{"compound": "NaLiZnSe₂ (010) surface", "space_group": "C2/m", "system": "4.0 Å thick film", "method": "HSE06", "average nearest-neighbor distance [Å]": 2.441, "film thickness t from the outermost nuclear positions [Å]": 2.233, "min. internuclear distance [Å]": 2.305}
{"compound": "MgScPt", "space_group": "Pnma", "system": "(001) surface, 12.4 Å film", "method": "HISS", "D(E) averaged from about 0.2 eV below to about 0.2 eV above EF [states/eV per atom]": 0.460}
{"compound": "La₂SnSe", "system": "thin film exposing the (010) face, thickness ≈ 12 Å, indices referred to the ordered cell, Y substituted for the outermost La", "method": "PBEsol", "electron work function [eV]": 3.29}
{"compound": "Y₆P₂Sb₃As", "space_group": "Cm", "method": "HSE06", "calculated bandgap energy [eV]": 0.00}
{"compound": "FeCoPtNi", "space_group": "R3m", "system": "(11-20) surface, 3.9 Å film", "method": "r2SCAN", "calculated bandgap energy [eV]": 0.00}
{"compound": "In₃Ga₄P₃As₄", "space_group": "Cm", "system": "Si at the P position (site 2 of 3), 1 out of 9", "method": "HSE06", "remark": "doubtful", "calculated maximum gap around the Fermi energy [eV]": 0.636}
{"compound": "bismuth sulfide (Bi₂S₃)", "space_group": "R-3c", "method": "HSE12", "calculated lowest direct bandgap [eV]": 2.251, "observed": "Bi2S3 (Pnma): smallest direct gap 1.7 eV (electrodeposited film)"}
{"compound": "Hf₅NbN₆", "space_group": "P-6m2", "method": "r2SCAN+SOC", "D(E) averaged from about 0.4 eV below to about 0.4 eV above EF [states/eV per atom]": 0.251}
{"compound": "CdSn2I6", "space_group": "C2/m", "system": "sheet, 2 layers", "method": "rVV10", "E_vac − E_CBM [eV]": 4.26}
{"compound": "V3Cr2Ru", "space_group": "P4/mmm", "system": "(110) surface, 4.1 Å film", "method": "r2SCAN", "D(E) averaged from about 0.2 eV below to about 0.2 eV above EF [states/eV per atom]": 1.484}
{"compound": "inverse Heusler Mn₂FeGa (110) surface", "space_group": "F-43m", "system": "4.0 Å thick film", "method": "HISS", "D(E) averaged from about 0.2 eV below to about 0.2 eV above EF [states/eV per atom]": 0.308, "spin polarisation of the electronic states near the Fermi level [%]": 37.82, "maximum spin magnetic moment on a single atom [μ_B]": 4.186}
{"compound": "Ca₂AuCuP₂", "space_group": "P-6m2", "system": "neutral P monovacancy (next to 3 Cu), 24-atom cell, chemical potentials of the pure elements", "method": "PBEsol", "defect formation enthalpy ΔHf [eV]": 3.72}